Calculated properties

ordered Hf₀.₅Zr₀.₅O₂ (space group No. 7), aluminum substitutional on hafnium (Al_Hf), polar orthorhombic phase, Hf and Zr in alternate (001) planes, charge 0, spin 1/2, about C1 symmetry, nucleus: O with 1 Hf at 2.02 Å and 2 Zr at 2.02 to 2.12 Å, 2.81 Å from the atom with the most spin
functional: HSE06
remark: a lower, rearranged state exists
principal component of A(¹⁷O) with the smallest absolute value: -0.39 MHz
¹⁷O A-tensor eigenvalue of intermediate magnitude: -0.52 MHz
¹⁷O principal hyperfine coupling constant (largest in magnitude): -9.16 MHz
A_iso^core(¹⁷O): 2.15 MHz

methylated amorphous SiO2 (a model of SiOCH), with 2.8 Si-CH3 and 1.4 OH per nm², reaction C5HF6O2* + H2 → Hhfac + H* at a full inhibitor layer of hexafluoroacetylacetone (enol) (bound by Hhfac + OH* → C5HO2F6* + H2O; 0.7 per nm²), 1.45 nm² cell
functional: HSE06-D3(BJ)//r2SCAN+rVV10
remark: r2SCAN+rVV10 missed its lab check on layers' densities and losses; one patch of a glass that a learned potential made; the slab may have a lower form
barrier height measured from the adsorbed state: 1.67 eV
apparent activation energy relative to the separated reactants: 1.60 eV
reaction energy with the products still adsorbed, referenced to the separated reactants: 0.27 eV
overall energy change of reaction from isolated reactants to isolated products: 0.81 eV
energy cost of desorbing the volatile by-product: 0.54 eV

SiH2I2 adsorbed on Ir(111), with a quarter layer of O in fcc hollows (2×2), coverage 0.98 per nm², reacted: split into SiHI (on Ir and O), OH (with O from the surface, unbound) and I (on Ir), 1 Si-H and 1 I-Si bonds opened
functional: r2SCAN+rVV10
remark: not checked against measurements; other products may be lower
adsorption energy with surface reaction, referenced to the gas-phase molecule (exothermic negative): -4.51 eV

CNH₂(a) → NH₂(a) + C(a) on the ruthenium (101̄1) surface
functional: optB88-vdW//rev-vdW-DF2
remark: the same calculation in rev-vdW-DF2 missed its lab check
activation energy from the adsorbed reactant: 1.13 eV

a-In-Zn-O (cation ratio In:Zn = 1:5), O atom (bonded to 4 Zn; 2.74 Å from the defect) at interstitial H (charge -1; as a hydroxyl; nearest metals Zn at 2.3 Å, Zn at 2.3 Å, Zn at 2.6 Å, Zn at 2.7 Å and Zn at 2.9 Å)
functional: r2SCAN
remark: not checked against measurements; a learned potential made the glass; it may ionize in a larger cell; metals trap two of the electrons, and in HSE06 such forms are almost never as stable as charge +1; without the cell's charged background, about 0.2 eV higher per unit of positive charge; with the core hole its sign may differ
O 1s XPS binding energy shift (initial-state approximation) referenced to the mean of all O sites in the defect-free film: -0.27 eV
initial-state O 1s core-level binding energy shift relative to the same atom in the defect-free structure: -0.29 eV

extra Cd atom in organosilicate glass (SiCOH) with CH₂ as a quarter of its bridges, Fermi level at mid-gap
functional: r2SCAN+rVV10 on r2SCAN geometries
remark: not checked against measurements; the glass is a bond-switching model; no lower charge was tried
most stable charge state: 0.00 e

TiSi (201) (space group No. 62), outer planes as cut: Si/Si/TiSi/Ti at depths of 0.0/0.3/0.9/1.5 Å, axes: 6.5 × 3.6 × 5.0 Å
functional: rev-vdW-DF2
remark: not checked against measurements
work function Φ: 4.69 eV

gas-phase reaction SiH2(NEt2)2 + H2O → SiH(NEt2)2(OH) + H2
functional: ωB97M-V//PBE0-D3(BJ)
heat of reaction at 298 K (ΔH, negative if exothermic): -102.9 kJ/mol
Gibbs free energy of reaction at 298 K and 1 bar: -93 kJ/mol
Gibbs free energy of reaction at 500 K and 1 bar: -87 kJ/mol
Gibbs free energy of reaction at 700 K and 1 bar: -82 kJ/mol

Al₃Y (space group No. 194), yttrium interstitial (Yᵢ)
functional: r2SCAN
remark: not checked against measurements; a lower path may exist
activation volume of migration in the basal plane: -0.4 Å3
Vineyard prefactor of the jump rate, basal-plane hop: 29 THz
absolute value of the imaginary vibrational frequency at the transition state for diffusion within the basal plane: 1.3 THz

reaction CH2C* → CH2* + C* on Si-terminated HfSi(210) (axes b < c < a)
functional: harmonic transition-state theory on r2SCAN+rVV10//rev-vdW-DF2
remark: the same calculation in rev-vdW-DF2 missed its lab check on barriers; the surface itself rearranges
common logarithm of the rate constant of the back reaction in s⁻¹ per site, at 300 °C and unit coverages: 1.4

In-Ga-Zn oxide (amorphous, 2:1:1 metal atomic ratio), O atom (bonded to 1 In, 1 Ga and 1 Zn at 1.84 to 2.10 Å), defect-free, quenched sample 2
functional: r2SCAN
remark: such values missed their lab check; a learned potential made the glass
¹⁷O C_Q: 4.63 MHz
η (EFG): 0.65

HfO₂:(Al,V) in the polar Pca2₁ phase, on 6.25% and 6.25% of cation sites respectively, stress-free, one quasi-random Hf28Al2V2O64 cell
functional: HSE06
remark: not checked against measurements; the polar phase is strongly distorted
⟨ε∞⟩: 4.45